Computed values

Compound, Space group, Functional, net magnetization [Bohr magnetons per atom]
tetragonal calcium lead fluoride (CaPbF4), "P4/mmm, tetragonal", DFT-r2SCAN, 0.00
hexagonal GaZn2O2N, "P6_3mc, hexagonal", r2SCAN+rVV10, 0.00
trigonal V6C5, -, DFT-r2SCAN, 0.00